formula  system  method  remark  result
melt-quenched amorphous InGaZnO4 (quench rate 270 K/ps)  O atom (bonded to 2 In and 1 Ga; 2.53 Å from the defect) at interstitial H (charge -1; as H on metal; nearest metals Zn at 1.6 Å, In at 1.8 Å, Zn at 3.0 Å, Ga at 3.2 Å and In at 3.3 Å)  LAK on r²SCAN geometries  such values missed their lab check; a learned potential made the glass; usually not the lowest form at this charge; includes a lasting rearrangement of the glass  ¹⁷O C_Q 5.74 MHz
unsupported (111) nanosheet comprising 2 cationic layers of c-HfO2 (Fm-3m)  bare  HSE06 on r²SCAN+rVV10 geometries  this method missed its lab check; the k-mesh can miss a band edge  depth of the bulk valence band maximum below the average of the two surface vacuum levels 7.67 eV
homogeneous gas reaction in which PtCl2(CO)2 oxidatively adds N2H4 to afford Pt(NH2)2Cl2(CO)2  -  PW6B95-D3(BJ)//ωB97X-D3(BJ)  the same calculation in ωB97M-V missed its lab check on transition metals' reaction enthalpies  reaction enthalpy ΔH_r (298 K) 81.3 kJ/mol
amorphous multicomponent oxide with In, Ga and Zn cations in a mole ratio of 1:1:4  O atom (bonded to 2 Ga and 2 Zn at 1.87 to 2.08 Å), defect-free, quenched sample 4  r2SCAN meta-GGA  such values missed their lab check; a learned potential made the glass  ¹⁷O C_Q -2.58 MHz; quadrupolar asymmetry parameter η_Q 0.61